First-principles data

r2SCAN predicts that a germanium dangling bond back-bonded to three germanium atoms near the interface of GeO2 with Ge(001) (1.5 Å into the Ge from interface 2, total charge +1, reaction: Ge-H + H on an anion → bare Ge + H2) (remark: one path at one site in one model; a higher saddle may be missing; a lower spin state wasn't relaxed; not checked against measurements) has an energy of the transition state relative to the neutral dangling bond alone, H2 in the gas and a hole at the valence edge of Ge of 0.92 eV.